Calculated properties

In5AlN6 (P3m1), neutral nitrogen vacancy (site 6 of 6), 36-atom cell by DFT (PBEsol) → displacement d_max of the most displaced host atom 0.166 angstrom
Ta2Nb2C3 (R3m), neutral Ta interstitial, 28-atom cell, from the pure elements by DFT (PBEsol) → formation enthalpy 8.4 eV
SnSSe (P2_1/m), two-dimensional (2D) nanosheet, 2 layers by HSE06@PBE → conduction band minimum below the vacuum level 5.0 eV
HfMoS4 (Pm), two-dimensional (2D) nanosheet, 2 layers by PBE+D3(BJ) → cleaving energy 0.5 J m-2
CoNiGeSi (P2_1/m) by DFT (r2SCAN) → E_form -0.3 eV atom⁻¹
PbZnTe2 (P6_3mc), two-dimensional (2D) nanosheet, 1 layer by PBE+D3(BJ) (remark: doubtful) → conduction band minimum below the vacuum level 4.0 eV
AgAl (P-6m2) by DFT (PBEsol) → electronic density of states near the Fermi level (within about 0.4 eV) 0.246 states/eV per atom
CuPt-ordered InGaSb2 (R3m), (11-20) surface, 4.5 Å film by DFT (PBE) → calculated minimum direct energy gap 1.281 eV [experimental value: bulk Ga0.5In0.5Sb (alloy, F-43m): band gap = 0.34 eV]
ordered BiSbS1.5TeSe0.5 (Cm), two-dimensional (2D) nanosheet, 1 layer by SCAN (remark: doubtful) → ionization energy 5.2 eV
magnesium metasilicate (MgSiO3) (C2/m), (100) surface, 18.8 Å film by LAK → conduction band minimum below the vacuum level 2.9 eV
InBNP (P3m1), (11-20) surface, 6.8 Å film by HSE03 → calculated minimum direct energy gap 1.024 eV
ordered Sn0.5Ge0.5S0.5Te0.5 (Cm) by DFT (PBE) → volume 27 Å³/atom
MgCd2In2SiO8 (Cm) by DFT (PBE) → CBM effective mass 0.23 m0
P4Te3 (R-3m), neutral P-on-Te antisite (site 2 of 2), 28-atom cell, Te-rich by PET-OMat-S (machine-learned potential) (remark: doubtful: it includes the strain energy of another functional's geometry) → formation enthalpy -0.7 eV
TaNb5P6(010) slab (Imm2), 15.1 Å film by DFT (PBE) → electronic density of states near the Fermi level (within about 0.2 eV) 0.423 states/eV per atom
CaSnF6 (R-3), indium incorporated on the tin sublattice, 1 in 4 by revPBE → calculated largest spacing between adjacent energy levels near the Fermi level 5.263 eV, calculated E_gap (HOMO-LUMO) 0.000 eV